formula; space group; method; result
La8PtAg2; C2/m; r2SCAN meta-GGA; "spectral reflectance R(λ) at 450 nm 61 %; spectral reflectance R(λ) at 550 nm 68 %; spectral reflectance R(λ) at 633 nm 68 %; spectral reflectance R(λ) at 650 nm 68 %"
Tl2MnSnSe4; I-42m; r²SCAN+rVV10; "zz component of the Tl electric-field-gradient tensor in its principal axis system 2.81 ×10²¹ V/m²; asymmetry parameter η of the Tl EFG tensor 1; zz component of the Mn electric-field-gradient tensor in its principal axis system -1.89 ×10²¹ V/m²; asymmetry parameter η of the Mn EFG tensor 0.00; Mn quadrupolar coupling magnitude 15.1 MHz; highest zero-field quadrupole resonance frequency of the Mn nuclei 4.53 MHz"